AlN2Ti in #141, Cl trapped at a vacancy of Ti, Cl with 6 N, 3 Ti, 1 Al neighbours, one Al relocated from its own site to a site of Ti, energy includes forming the vacancy, μ(Cl) from Cl2(g), μ(Ti) of the removed atom from pure Ti / r2SCAN+rVV10 on rescaled r2SCAN geometries (remark: not checked against measurements) / solution energy (without zero-point energy): 7.94 eV / solution energy (with zero-point energy from r2SCAN): 7.99 eV
β-Si3N4(0001) with NH2 and NH coverages of 6.0 and 6.0 nm⁻², band of the Si-N stretch of NH2 bonded to Hf and Si (one mode per cell) at the reacting site before the step N-Hf(NH2)(NEtMe)2* + NH3 → N-Hf(NH2)2(NEtMe)* + HNEtMe (earlier: Hf(NEtMe)4 binds at N-H and loses NEtMe as HNEtMe, then NH3 replaces the grafted group's NEtMe with NH2, releasing HNEtMe), supercell cross-section 1.5 nm² / PBEsol (remark: such values missed their lab check in r2SCAN+rVV10) / harmonic wavenumber: 782 cm-1
otherwise H-covered Si(001)-2×1, band of the Ge-H stretch of GeH2 bonded to two Si (the lower in wavenumber of 2 such; one mode per cell) at the reacting site before the step Cl* + H* → HCl(g) (with both atoms from the first of two neighbouring top atoms that aren't dimerised (SiH-Cl and GeH-H); each site atom also has an outer H), 2.4 nm² cell / PBEsol (remark: not checked against measurements) / infrared intensity (per cell, field normal to the surface): 4.5 km/mol
hydroxylated m-HfO2(001) at a bridging OH coverage of 7.6 nm⁻², surface Hf atom (bonded to 6 O, and to F of the adsorbate; 1.5 Å below the adsorbate-free surface's top heavy atom) beside reacted MoF6 (split into F5MoO (with O from the slab, on Hf) and F (on Hf)), areal coverage of 0.95 per square nanometer / r2SCAN ΔSCF on r2SCAN+rVV10 geometries (remark: its lab check passed, but had no case like this; other products may be lower; less sure for a transition metal in a compound) / core-level Hf 4f7/2 binding-energy shift (relative to the substrate's own line): 0.56 eV / initial-state part of the Hf 4f7/2 shift (relative to the substrate's own line): 0.36 eV / final-state (screening) part of the Hf 4f7/2 shift (relative to the substrate's own line): 0.20 eV